G0W0@r²SCAN, before the exciton predicts that tetragonal CsAgH₂ (I-42d, #122) has a theoretical fundamental gap from G0W0 without electron–hole interaction of 3.62 eV.

G0W0@r²SCAN, before the exciton predicts that tetragonal LiScO₂ (I4₁/amd, #141) has a theoretical fundamental gap from G0W0 without electron–hole interaction of 6.77 eV.

G0W0@r²SCAN, before the exciton predicts that Li3TaS4 (I-42m) has a theoretical fundamental gap from G0W0 without electron–hole interaction of 4.67 eV.

G0W0@r²SCAN, before the exciton gives Lu2NbO5(OH) (P-1) a theoretical fundamental gap from G0W0 without electron–hole interaction of 5.52 eV.